Computed values

## monoclinic AuIrS2 in P2/c, 193Ir Mössbauer spectroscopy
r2SCAN results
Ir quadrupole splitting: 2.16 mm/s
zz component of the Ir electric-field-gradient tensor in its principal axis system: 13.7 ×10²¹ V/m²
EFG asymmetry parameter η at the Ir site: 0.33

## K2AuPuO6 in I4/mmm, 197Au Mössbauer spectrum
r2SCAN results
Au quadrupole splitting: 0.28 mm/s
zz component of the Au electric-field-gradient tensor in its principal axis system: 2.63 ×10²¹ V/m²
EFG asymmetry parameter η at the Au site: 0.03

## tetragonal MgAu2F12 in P-4m2, 197Au Mössbauer spectroscopy
r²SCAN+rVV10 results
Au quadrupole splitting: -1.94 mm/s
zz component of the Au electric-field-gradient tensor in its principal axis system: -18.3 ×10²¹ V/m²
EFG asymmetry parameter η at the Au site: 0.02

## orthorhombic EuIrGe2 in Cmcm, 193Ir Mössbauer spectroscopy
r2SCAN results
Ir quadrupole splitting: 1.03 mm/s
zz component of the Ir electric-field-gradient tensor in its principal axis system: 6.06 ×10²¹ V/m²
EFG asymmetry parameter η at the Ir site: 0.79

## monoclinic LaMgAuTe3 in P2_1/m, 197Au Mössbauer spectroscopy
r²SCAN+rVV10 results
Au quadrupole splitting: 0.90 mm/s
zz component of the Au electric-field-gradient tensor in its principal axis system: 8.21 ×10²¹ V/m²
EFG asymmetry parameter η at the Au site: 0.48

## monoclinic Sr2Pt2Au in C2/c, 197Au Mössbauer spectroscopy
r2SCAN results
Au quadrupole splitting: -2.75 mm/s
zz component of the Au electric-field-gradient tensor in its principal axis system: -25.7 ×10²¹ V/m²
EFG asymmetry parameter η at the Au site: 0.20

## cubic double perovskite Sr2NiIrO6, 193Ir Mössbauer spectroscopy
r2SCAN results
Ir quadrupole splitting: 0.18 mm/s
zz component of the Ir electric-field-gradient tensor in its principal axis system: 1.19 ×10²¹ V/m²
EFG asymmetry parameter η at the Ir site: 0.00

## hexagonal Ta2V2AuC3 in P6_3/mmc, 197Au Mössbauer spectroscopy
r2SCAN results
Au quadrupole splitting: -2.46 mm/s
zz component of the Au electric-field-gradient tensor in its principal axis system: -23.1 ×10²¹ V/m²
EFG asymmetry parameter η at the Au site: 0.06

## Nb6PdAu in Cmmm, 197Au Mössbauer spectrum
r2SCAN results
Au quadrupole splitting: 0.58 mm/s
zz component of the Au electric-field-gradient tensor in its principal axis system: 5.31 ×10²¹ V/m²
EFG asymmetry parameter η at the Au site: 0.47

## IrPd3B2 in Pm, 193Ir Mössbauer spectrum
r2SCAN results
Ir quadrupole splitting: -1.94 mm/s
zz component of the Ir electric-field-gradient tensor in its principal axis system: -12.4 ×10²¹ V/m²
EFG asymmetry parameter η at the Ir site: 0.30

## TmAu4 in I4/m, 197Au Mössbauer spectrum
r2SCAN results
Au quadrupole splitting: -0.91 mm/s
zz component of the Au electric-field-gradient tensor in its principal axis system: -8.08 ×10²¹ V/m²
EFG asymmetry parameter η at the Au site: 0.65

## rhombohedral Sr3Pd7Au2 in R-3m, 197Au Mössbauer spectroscopy
r2SCAN results
Au quadrupole splitting: -2.69 mm/s
zz component of the Au electric-field-gradient tensor in its principal axis system: -25.4 ×10²¹ V/m²
EFG asymmetry parameter η at the Au site: 0.00